RPBE//rev-vdW-DF2 run on the reaction SiH2Cl2* → SiH2Cl* + Cl* on Ni/Si-terminated NiSi(111) precovered with 1.9 Me-amd per nm², 1.54 nm² cell, Me-amd: N,N'-dimethylacetamidinate (remark: the search may have missed a lower arrangement of the layer; getting through the layer probably has a higher barrier; an earlier saddle may be higher; the clean surface's cell may differ in width; the clean surface's value is doubtful; it binds differently on the clean surface) finished: ΔETS relative to the clean surface (gas-phase reference for both) = -0.17 eV
r2SCAN run on cubic BAs (F-43m), Mo on B's site, neutral, 1 unpaired electron (remark: rough, as its electronic state depends on the k-points) finished: Mo off-site displacement Δr = 0.01 Å
r2SCAN-D4//rev-vdW-DF2 run on solid Yb(hmds)2(tmeda), molecular solid, space group: C2/c, formula units per primitive cell: 2 (remark: the same calculation in rev-vdW-DF2 missed its lab check on differences between like compounds) finished: magnitude of the static lattice energy (vibrations neglected) = 143.1 kJ mol⁻¹, latent heat of sublimation at 298 K, estimated by subtracting 2RT from the static energy = 138.1 kJ mol⁻¹, D4 term of the sublimation energy excluding zero-point and thermal effects = 94.7 kJ mol⁻¹
rev-vdW-DF2//r2SCAN+rVV10 run on OH/H-terminated GaAs(110) (OH on every top Ga, H on every top As), etch step *Ga + *AsH + HF(g) + NH3(g) → *Ga-F + *AsH-H + NH3(g) (HF splitting its H-F bond over Ga and AsH, with NH3 as the proton's relay), in-plane supercell area: 1.35 nm2 (remark: not checked against measurements; an adsorbed atom ends beneath the surface; the surface is metastable, as it has a lower form) finished: reaction energy from the separated reactants to the separated products, at the best site found = -0.13 eV
HSE06+D3(BJ) run on near-interfacial O_i defect in the a-HfO₂/single-layer WSe₂ heterostructure, 0.2 Å into the monolayer WSe2 from interface 1, bonded to 1 Hf + 1 Se at charge 0, bonded to 3 Hf at charge -2, Fermi level at the VBM of monolayer WSe2, against O2 molecules (remark: one site in one model; not checked against measurements) finished: E_form(q = 0) = -0.86 eV, E_form(q = -1) = 0.29 eV
r2SCAN on r2SCAN+rVV10 geometries run on OH-terminated α-cristobalite SiO₂(101) bearing 4.9 single Si–OH groups per square nanometer, C atom (in C5H14OSbSiTe; bonded to 3 H and Si; one of 3 alike) of the adsorbed product of the step O-Sb(OEt)2* + Te(SiMe3)2 → O-Sb(OEt)(Te(SiMe3))* + SiMe3(OEt) (earlier: Sb(OEt)3 binds at O-H and loses OEt as EtOH), areal coverage of 0.61 per square nanometer (remark: the product may have lower forms; less sure, as electrons probably drifted into a level that the hole pulls down) finished: final-state Bader charge of C, including the core-hole charge = -1.40 e, adsorbate Bader electron gain in the core-hole state (overstates charge transfer) = 0.07
HSE06 on r2SCAN geometries run on a-GaZnO (Ga:Zn = 5:1), Ga atom (bonded to 4 O; 3.10 Å from the defect) at an O vacancy (charge +2; the missing O was bonded to 3 Ga; nearest metals Ga at 1.9 Å, Ga at 2.8 Å, Ga at 2.9 Å, Ga at 3.1 Å and Ga at 3.6 Å) (remark: such values missed their lab check; a learned potential made the glass; includes a lasting rearrangement of the glass; the sign means little, as η is near 1) finished: ⁷¹Ga C_Q = -28.1 MHz
r2SCAN+rVV10 run on hydroxyl-covered monoclinic HfO₂(-111) with OH densities of 2.3 nm⁻² (terminal) and 2.3 nm⁻² (bridging), surface Hf atom (bonded to 6 O, and to F of the adsorbate; 1.8 Å below the adsorbate-free surface's top heavy atom) beside intact adsorbed CH3F, areal coverage of 0.76 per square nanometer finished: distance from Hf to its nearest bonded O neighbour = 2.02 Å, longest Hf–O bond length = 2.24 Å, surface–adsorbate Hf–F bond length = 2.33 Å
r2SCAN on r2SCAN+rVV10 geometries run on bare Ir(111), surface Ir atom (bonded to 9 Ir, and to N of the adsorbate; 0.1 Å above the adsorbate-free surface's top heavy atom) beside intact adsorbed tBuNH2, coverage 0.98 per nm² finished: Ir Bader charge (ground state) = 0.11 e, final-state Bader charge of Ir, including the core-hole charge = -0.05 e
HSE06 run on cubic Y2O3 (Ia-3), Al on Y's site next to Si on Y's site, charge 0, spin 1/2, on the Y site with 6 O at a mean 2.28 Å and the Y site with 6 O at a mean 2.28 Å, about C1 symmetry, nucleus: O with 1 Si at 1.66 Å and 3 Y at 2.47 to 2.79 Å, 2.72 Å from the atom with the most spin (remark: this charge is never the stable one) finished: ¹⁷O principal hyperfine coupling constant (smallest in magnitude) = -33.2 MHz, ¹⁷O HFC principal value Aii (second largest in magnitude) = -33.6 MHz, ¹⁷O HFC principal value Aii (greatest in magnitude) = -39.3 MHz, core-polarisation term of the isotropic ¹⁷O HFCC = 0.78 MHz
PBEsol on HSE06 geometries run on hafnon (HfSiO₄), Hf-site Co (CoHf), charge -2, spin 3/2, about Cs symmetry, nucleus: Co with 6 O at 2.05 to 2.33 Å, part of the defect and with the most spin (remark: not checked against measurements) finished: e²Qq/h (⁵⁹Co) = -92.6 MHz
r2SCAN+rVV10 on rescaled r2SCAN geometries run on NbC (Fm-3m), V_Nb–F complex (remark: not checked against measurements) finished: base-10 logarithm of the number of vacancies per host atom needed to bind half of the fluorine atoms at 100 °C = -49.0, base-10 logarithm of the number of vacancies per host atom needed to bind half of the fluorine atoms at 400 °C = -27.3, base-10 logarithm of the number of vacancies per host atom needed to bind half of the fluorine atoms at 800 °C = -17.2
CCSD(T)//ωB97X-D3(BJ) run on gas-phase ion-pair formation e⁻ + PhPO3H2 → Ph⁺ + PO(OH)2⁻ + e⁻, parent molecule: phenylphosphonic acid (remark: not checked against measurements) finished: 0 K thermochemical threshold energy = 10.24 eV
r2SCAN+rVV10 run on amorphous Si₂N₂O with NH₂, OH and NH surface densities of 1.7, 3.4 and 3.4 nm⁻², respectively, etch step (*N)(*O)2Si(NH2) + HF(g) + NH3(g) → (*N)(*O)2SiF + NH3(g) + NH3(g) (HF replacing NH2, with NH3 as the proton's relay), attack on the 1.71 Å bond of the Si with pre-reaction bonds to O (1.63, 1.64 Å) and N (1.71, 1.72 Å), in a cell of 1.18 nm² (remark: not checked against measurements; its edge-sharing tetrahedra may be unusually reactive; one patch of a glass that a learned potential made; one site of one small amorphous model; the surface is metastable, as it has a lower form) finished: overall reaction energy (isolated reactants to isolated products) = -0.91 eV, ΔE_rxn from isolated reactants to adsorbed products (before desorption) = -2.22 eV, energy cost of releasing both volatile products from the surface into the gas phase = 1.31 eV
B3LYP-D4/C-PCM run on transition state in the aqueous cleavage of the Si-N bond of Si(OH)3-NHSiH3 (a cluster model of silicon nitride) by water, no further explicit waters, etchant at 1 mol/L, direct path with no adduct; at this point: Si-O forms and Si-N breaks finished: silicon–nitrogen separation along the bond to the leaving group = 2.576 Å, magnitude of the imaginary frequency ν‡ = 80 cm⁻¹, r(Si–O, forming) = 1.910 Å, attack angle relative to the bond to the leaving group = 171 °
LAK on r2SCAN geometries run on amorphous mixed oxide of indium, gallium and zinc in the atomic proportions 1:4:1, O atom (of a hydroxyl; neighbours Ga at 1.97 Å (which has 5 O), Ga at 2.08 Å (5 O), Ga at 2.11 Å (5 O); H at 0.990 Å; 0.99 Å from the defect) at interstitial H (charge -1; as a hydroxyl; nearest metals Ga at 2.3 Å, Ga at 2.5 Å, Ga at 2.5 Å, Ga at 2.6 Å and Ga at 2.7 Å) (remark: such values missed their lab check; a learned potential made the glass; it may ionize in a larger cell; metals trap two of the electrons, and in HSE06 such forms are almost never as stable as charge +1) finished: ¹⁷O quadrupolar coupling constant C_Q = -4.58 MHz, EFG asymmetry parameter η = 0.76
LC-ωPBE-D3(BJ)/SMD//B3LYP-D4 run on H₂PO₄⁻-mediated aqueous-phase cleavage of the Si-O bond at Si(OH)₂-O in the ring Si(OH)₂O(SiH₂O)₄, standing for SiO₂, 3 added explicit waters, c(etchant) = 1 mol/L, associative path instead of the lowest path located (remark: this method missed its lab check) finished: Gibbs energy of activation at 25 °C taken as the largest increase from the reactants or any preceding minimum = 59.3 kJ mol⁻¹
rev-vdW-DF2 run on hydroxylated TiO₂ (anatase) (001), terminal OH density 4.7/nm², band of the bend of OH bonded to Ti (mixed with the Ti-O stretch of OH bonded to Ti; the 4th highest in wavenumber of 4 such; one mode per cell), slab model with a cell area of 1.3 nm² (remark: such values missed their lab check in r2SCAN+rVV10; the real surface's full reconstruction is left out; less sure, as it couples to atoms that were held) finished: harmonic frequency = 604 cm⁻¹
PBEsol on HSE06 geometries run on diamond-cubic Ge (Fd-3m), Cu on Ge's site, at the measured lattice, charge -1, spin 1, about C3v symmetry, nucleus: Ge with 4 Ge at 2.45 to 2.46 Å, 6.15 Å from the atom with the most spin, mean of 6 alike (remark: the ground state is unsure; probably depends on the cell's size; sensitive to the k-mesh) finished: integrated spin magnetization in the atom's Voronoi volume = 0.030 electrons
optB88-vdW//rev-vdW-DF2 run on reaction Al(CH₃)₂Cl* → Al(CH₃)Cl* + CH₃* on the Al/Ni termination of NiAl(110) precovered by PF₃ at 3.2 per nm², periodic surface cell of 0.94 square nanometres (remark: the same calculation in rev-vdW-DF2 missed its lab check on clean surfaces' barriers; it may split as it lands) finished: intrinsic activation energy of the surface step, from the adsorbed reactant = 0.42 eV
PBEsol + harmonic transition-state theory on rescaled r2SCAN geometries and vibrations run on Ti5Si3 (P63/mcm), C migration by the interstitial mechanism, in the fastest direction, along [001] (remark: not checked against measurements; a lower path may have been missed) finished: log10 of the diffusion coefficient in m²/s at 100 °C = -54.7, log10 of the diffusion coefficient in m²/s at 400 °C = -33.0, log10 of the diffusion coefficient in m²/s at 800 °C = -23.0, Arrhenius activation energy Ea of diffusion at 400 °C = 3.60 eV, common logarithm of the diffusion frequency factor D₀ in m²/s at 400 °C = -6.1
r2SCAN ΔSCF on r2SCAN+rVV10 geometries run on adsorbate-free Al(111), surface Al atom (bonded to 7 Al, and to Si of the adsorbate; 0.3 Å above the adsorbate-free surface's top heavy atom) beside the adsorbed product of the step SiHMe3 → SiMe3* + H*, areal coverage of 0.91 per square nanometer (remark: its lab check passed, but had no case like this; the product may have lower forms) finished: binding energy of the Al 2p3/2 photoemission line (zero at the Fermi level, calibrated using one measured line) = 72.57 eV, ΔEB(Al 2p3/2) relative to the substrate line = -0.08 eV, initial-state contribution to the Al 2p3/2 core-level shift relative to the substrate peak = -0.09 eV, final-state component of the Al 2p3/2 CLS (referenced to the substrate line) = 0.01 eV
DD-r2SCAN run on alpha-quartz GeO₂, Y–N defect pair (YGe–NO), ground-state configuration in each charge state (remark: the supercell may bias an open shell's anisotropy; not checked against measurements) finished: rate of change of formation energy with (001) in-plane biaxial tensile strain at charge 0 = -98 meV/%, strain sensitivity of the defect formation energy under [100] uniaxial tensile stress, signed minimum over orientations (q = 0) = -72 meV/%, maximum ∂E_form/∂ε over orientations, uniaxial tension along [100] with lateral relaxation, charge state 0 = 35 meV/%
PBEsol run on Ru at the Σ11 (113)[1-10] symmetric tilt grain boundary in bcc Mo, one solute atom per 0.99 nm² (remark: only its sign in r2SCAN was checked against measurements) finished: Rice-Wang change in work of separation per solute atom, solute at its most stable site on either fracture surface (negative if embrittling) = 0.10 eV
r2SCAN-D4/SMD//B3LYP-D4 run on aqueous oxidation of the Si-As bond of SiH2(OH)-AsH2 (a cluster model of arsenic-doped silicon) by H2SO5, +3 explicit H2O, [preassociated etchant] = 1 M, stepwise oxidation (remark: this method missed its lab check) finished: relative Gibbs energy of the pre-reactive complex (25 °C, separated reactants as zero) = 12.9 kJ mol⁻¹, ΔG_TS1 vs. separate reactants (As-O forms, O-O breaks, 25 °C) = 40.1 kJ mol⁻¹, Gibbs energy of the intermediate relative to the separated reactants (with the bond whole after the oxidant has split, 25 °C) = -263.2 kJ/mol, G(TS2) − G(separated reactants), Si–O forming, Si–As breaking, 25 °C = -248.7 kJ mol⁻¹, Gibbs free energy change from the separated reactants to the product complex at 25 °C = -368.0 kJ mol⁻¹
HSE06 on r2SCAN geometries run on amorphous mixed oxide of indium, gallium and zinc in the atomic proportions 5:1:3, O atom (bonded to 3 In and 1 Zn; 2.53 Å from the defect) at an O vacancy holding two H (charge +2; as one H on metal and a hydroxyl; the missing O was bonded to 2 In and 2 Zn; nearest metals In at 1.9 Å, Zn at 2.1 Å, Zn at 2.2 Å, In at 2.6 Å and Zn at 3.7 Å) (remark: such values missed their lab check; a learned potential made the glass) finished: ¹⁷O quadrupolar coupling constant C_Q = -2.20 MHz
r2SCAN+rVV10 run on OH/NH-terminated β-Si₃N₄(0001) (6.0 OH nm⁻², 6.0 NH nm⁻²), band of the bend of OH bonded to Si (mixed with the antisymmetric Si-N stretch of NH bonded to two Si; Si-O stretch of OH bonded to Si; 9 modes per cell), slab model with a cell area of 1.5 nm² (remark: not checked against measurements) finished: infrared intensity per cell for polarization perpendicular to the surface = 250 km/mol
r2SCAN+rVV10 run on Be-doped rock-salt SrO (4 Be replacing Sr in 16 formula units), single SQS, zero stress, space group P1 (remark: not checked against measurements) finished: effective coordination number of Sr = 5.4, max. Sr displacement from ideal site = 0.56 Å, max. O displacement from ideal site = 0.89 Å
RPBE//rev-vdW-DF2 run on elementary step WF₆* → WF₅* + F* on the Si termination of tetragonal WSi₂(112) at 18.5 nm⁻² W precoverage, periodic surface cell of 1.24 square nanometres (remark: the layer is metastable; only an estimate, as no saddle converged) finished: transition-state level on the energy profile, with the gas-phase reactant as zero = -3.11 eV
HISS run on HfZrO4 (Pc), Mg on Hf's site next to a vacancy of O, on the O site with 2 Hf + 1 Zr neighbours at a mean 2.11 Å, net spin 0 μB at charge +2 and 1 μB at charge +1 (remark: one charge is never the lowest (negative U)) finished: total mass-weighted distortion ΔQ (+2/+1) = 6.47 amu^½ Å, largest atomic displacement between the +2 and +1 charge states = 0.86 Å
HSE06 on r2SCAN+rVV10 geometries run on sphalerite-type ZnO with Na and Ga occupying 16.7% and 16.7% of the cation sublattice, respectively, unstressed, disorder represented by a single Zn₃₂Na₈Ga₈O₄₈ quasirandom cell (remark: not checked against measurements) finished: energy relative to the wurtzite phase = 5.3 meV per formula unit
rev-vdW-DF2//r2SCAN+rVV10 run on DMATMS on bare GaSb(110), associative (non-dissociative) adsorption at 0.63 nm⁻² (remark: the same calculation in r2SCAN+rVV10 missed its lab check) finished: energy of adsorption, negative when adsorption is favorable = -0.77 eV